Computed values

Crystal & Space group & Theory & Result \\
\hline
ordered Hf1.5Zr0.5SnC & P3m1 & MACE-MPA-0 (machine-learned potential) & elastic constant C44 106.5 GPa; Poisson's ratio (Hill average) 0.252; longitudinal speed of sound in a polycrystal 5.320 km/s; transverse speed of sound in a polycrystal 3.062 km/s; elastic Debye temperature 389.5 K \\
Ni2Ag2Zn & I4/mmm & PET-OMat-S (machine-learned potential) & elastic constant C44 68.51 GPa; Poisson's ratio (Hill average) 0.344; longitudinal speed of sound in a polycrystal 4.352 km/s; transverse speed of sound in a polycrystal 2.121 km/s; elastic Debye temperature 294.4 K \\
ordered CaZr0.5Ti0.5N2 & P4mm & PBEsol & elastic constant C44 52.91 GPa \\
Re2CoAl3 & P4/mmm & MACE-MPA-0 (machine-learned potential) & elastic constant C44 130.9 GPa; Poisson's ratio (Hill average) 0.384 \\
Ca3Mg3Ga2 & P-62m & PET-OMAD-S (machine-learned potential) & elastic constant C44 25.16 GPa; Poisson's ratio (Hill average) 0.291; longitudinal speed of sound in a polycrystal 4.513 km/s; transverse speed of sound in a polycrystal 2.450 km/s; elastic Debye temperature 274.3 K \\
Ga6AlN7 & I-4m2 & PET-OMat-S (machine-learned potential) & elastic constant C44 150.8 GPa; Poisson's ratio (Hill average) 0.236; Vickers hardness (empirical estimate) 16.40 GPa; longitudinal speed of sound in a polycrystal 7.519 km/s; transverse speed of sound in a polycrystal 4.420 km/s; elastic Debye temperature 644.4 K \\
BaMgPt2In & I-4m2 & PET-MAD-S 1.6 (machine-learned potential) & elastic constant C44 31.43 GPa; Poisson's ratio (Hill average) 0.334; longitudinal speed of sound in a polycrystal 3.430 km/s; transverse speed of sound in a polycrystal 1.713 km/s; elastic Debye temperature 200.2 K \\
Sn3Si4Ge7 & R3m & PET-MAD-S 1.6 (machine-learned potential) & elastic constant C44 31.12 GPa; Poisson's ratio (Hill average) 0.267; Vickers hardness (empirical estimate) 5.293 GPa; longitudinal speed of sound in a polycrystal 4.826 km/s; transverse speed of sound in a polycrystal 2.720 km/s; elastic Debye temperature 310.4 K \\